Task: estimate the HSE06 ΔSCF on r2SCAN geometries result for an O atom (of a hydroxyl; neighbours In at 2.27 Å (which has 6 O), In at 2.31 Å (4 O), In at 2.32 Å (6 O); H at 0.983 Å; 0.98 Å from the defect) at interstitial H (charge -1; as a hydroxyl; nearest metals Zn at 2.4 Å, In at 2.6 Å, In at 2.7 Å, Zn at 2.8 Å and In at 2.9 Å) in amorphous oxide of In and Zn in the atomic ratio 2:1 (remark: a learned potential made the glass; it may ionize in a larger cell; metals trap two of the electrons, and in HSE06 such forms are almost never as stable as charge +1; includes a lasting rearrangement of the glass; without the cell's charged background, about 0.2 eV higher per unit of positive charge).
Answer: XPS chemical shift ΔEb of the O 1s level relative to its mean in the defect-free film 1.24 eV

Q: What does rev-vdW-DF2 give for the band of the rock of CH3 bonded to N (the 3rd highest in wavenumber of 3 such; one mode per cell) at the reacting site after the step SiMe3* → SiMe2* + Me* (earlier: SiMe3(NMe2) dissociates at its bond to NMe2) on clean (111) surface of iridium (1.0 nm² cell) (remark: not checked against measurements; the product may have lower forms)?
A: The IR intensity per cell from the dynamic dipole normal to the surface is 0.0 km/mol.

Task: estimate the r2SCAN+rVV10 result for tetragonal (P42/nmc) HfO2 with Sc on 3.12% of the cation sites and P on 3.12% of the cation sites (stress-free, one quasi-random Hf30ScPO64 cell).
Answer: average Bader charge of Sc 2.14 e, average Bader charge of Hf 2.74 e, average Bader charge of P 3.87 e and average Bader charge of O -1.38 e

Q: What does HSE06 (relaxed in HSE06) + transition-state theory with r2SCAN prefactors give for O vacancy in a-Ga2O3 (180-atom sample no. 5) (remark: a learned potential made the glass; not checked against measurements)?
A: The log10 D0 (cm²/s), q = +2, 100–400 °C is -0.1.

Q: What does HSE06 on r2SCAN geometries give for a Ga atom (bonded to 4 O at 1.85 to 1.92 Å) in amorphous In-Ga-Zn-O (In:Ga:Zn = 2:1:1) (defect-free, quenched sample 8) (remark: such values missed their lab check; a learned potential made the glass)?
A: The ⁷¹Ga quadrupolar coupling constant C_Q is -16.9 MHz.

Q: What does HSE06 ΔSCF on r2SCAN+rVV10 geometries give for a surface Hf atom (bonded to 5 O, and to O of the adsorbate; 1.2 Å below the adsorbate-free surface's top heavy atom) beside reacted O3 (split into HO2 (with H from the slab, on Hf) and H2NO (with NH2 from the slab, with no bond to the surface)) on aminated monoclinic HfO2(001), with 3.8 bridging NH2 and 3.8 bridging OH per nm² (coverage 0.95 per nm²) (remark: its lab check passed, but had no case like this; the surface is metastable, as it has a lower form; other products may be lower; less sure for a transition metal in a compound)?
A: The Hf 4f7/2 chemical shift referenced to the substrate's own Hf 4f7/2 line is -0.12 eV.

Q: What does PBEsol on HSE06 geometries give for the complex formed by substitutional C on the O site and substitutional Ga on the Al site in α-Al2O3 (charge +1, spin 1/2, about C1 symmetry, nucleus: C with 1 O at 1.52 Å, 2 Al at 1.94 to 2.04 Å and 1 Ga at 2.01 Å, part of the defect and with the most spin) (remark: this charge is never the stable one)?
A: The ¹³C isotropic hyperfine parameter a_iso is 51.9 MHz, the anisotropic ¹³C HFC A_aniso (A∥ = A_iso + 2A_aniso) is 62.4 MHz and the Voronoi atomic spin population ρ is 0.611 electrons.

Q: What does B3LYP-D4/C-PCM give for the aqueous cleavage of the Ge-Si bond of GeH2(SiH3)-SiH3 (a cluster model of SiGe) by F⁻ (4 further explicit waters, etchant at 1 mol/L, direct path with no adduct) (remark: this method missed its lab check; ωB97M-V's barriers for Ge and SiGe are far above those from measured etch rates)?
A: The free-energy increase ΔG at 25 °C between the two states identified by ωB97M-V as setting the barrier is 175.4 kJ/mol.

Q: What does ωB97M-V//PBE0-D3(BJ) give for the gas-phase reaction InH2(SiH3) → InH + SiH4 (remark: not checked against measurements)?
A: The ΔG_rxn at 298 K and 1 bar is -2 kJ/mol, the ΔG_rxn at 500 K and 1 bar is -21 kJ/mol and the ΔG_rxn at 700 K and 1 bar is -40 kJ/mol.

Q: What does transition-state theory with Eckart tunneling on ωB97M-V//ωB97X-D3(BJ) give for the gas-phase ligand-exchange reaction HfI4 + BCl3 → HfClI3 + BCl2I (remark: not checked against measurements)?
A: The log10 of the reaction efficiency k/k_coll at 100 °C in the high-pressure limit is -8.5, the log10 of the reaction efficiency k/k_coll at 200 °C in the high-pressure limit is -7.7, the log10 of the reaction efficiency k/k_coll at 300 °C in the high-pressure limit is -7.2 and the log10 of the reaction efficiency k/k_coll at 400 °C in the high-pressure limit is -6.9.

Q: What does r2SCAN give for P at an interstitial site in IrSi (No. 62) (another low site, P takes a site of Si and pushes that atom out, P next to 6 Ir and 2 Si, host Si displaced off the lattice sites, 0.06 Å from the nearest ideal Si site)?
A: The nearest P–Ir separation is 2.35 angstrom and the nearest P–Si separation is 2.65 angstrom.

Q: What does B3LYP-D4/C-PCM give for the Si(OH)F2-GeH3 cluster model of SiGe at the fourth transition state of its aqueous Si-Ge bond cleavage by HF2⁻ (3 further explicit waters, etchant at 1 mol/L, associative path; at this point: H transfer)?
A: The Si-Ge bond distance (bond to the leaving group) is 5.945 angstrom and the imaginary-mode frequency νi (magnitude) is 288 cm^-1.